DFT-r2SCAN predicts that β-SnB4O7 (100) (terminated by B over 2 O, from the bulk band edges) has an ionization energy of 6.84 eV. DFT-HSE06 gives H vacancy in C6H3Cl2OTl (P21/c) (site 4e at 0.14 0.68 0.57) a (0/-1) thermodynamic transition level above the valence band edge of 1.53 eV and a (0/-1) thermodynamic transition level below the conduction band edge of 2.25 eV. r²SCAN+rVV10 predicts that PtTiTe2 (P21/c) has an energy above the convex hull of 79 meV per atom, an energy of cohesion of 4.71 eV/atom, a volumetric mass density of 8.26 g/cm³ and a ΔHf (incl. SOC) of -0.679 eV/atom. DFT-r2SCAN gives a self-trapped hole polaron in Ag2MgGeO4 (I-4) a trapping energy E_trap of 0.56 eV, a level energy relative to the VBM (E − E_VBM) of 1.37 eV, a lattice distortion energy of 0.81 eV and a hopping barrier of 0.27 eV. r²SCAN+rVV10 with HSE06 band edges predicts that the point defect F_Se in CdZnSe2 (I-42d) (in the growth limit that most favours this defect) has an E_form at the VBM (q = +1) of -0.07 eV, an E_form at the VBM (q = 0) of 1.74 eV and an E_form at the VBM (q = -1) of 3.10 eV. r²SCAN with HSE06 band edges gives the point defect Se_Cl in matlockite-type NdOCl (in the growth limit that most favours this defect) a formation energy (EF = Eg/2) of 0.38 eV. r²SCAN with HSE06 band edges predicts that the point defect V_O in CdZn4O5 (I-4m2) (4f position, fractional coordinates 0, 0.5, 0.06) (remark: further charges may be stable) has a number of singly occupied orbitals in the +2 charge state of 0.00, a number of singly occupied orbitals in the +1 charge state of 1 and a number of singly occupied orbitals in the 0 charge state of 0.00. DFT-r2SCAN gives SrAgTeF (P4/nmm) a distance between the nearest strontium and fluorine atoms of 2.53 Å and a distance between the nearest silver and tellurium atoms of 2.90 Å. DFT-r2SCAN predicts that LiSr3RuO6 (11-20) (R-3c) (terminated by 2 Sr over 2 O, from the bulk band edges) has an ionization energy of 3.22 eV. r²SCAN+rVV10 with HSE06 band edges predicts that the point defect Mg_Hg in Mg3HgSe4 (P-43m) (in the growth limit that most favours this defect) has a formation energy (EF = Eg/2) of -0.06 eV. DFT-r2SCAN gives a chemically disordered alloy of Ag0.25Ru0.75 (P63/mmc) a mixing energy of 369.8 meV per atom, a regular solution parameter Ω of 1.972 eV per shared site, a volumetric mass density of 11.9 g/cm³ and an excess volume relative to Vegard's law of -0.4 %. DFT-r2SCAN gives the (10-11) surface of MnCo3Al2 (P-3m1) (ending in half a plane of Mn2Al over 3 Co) a workfunction of 4.13 eV.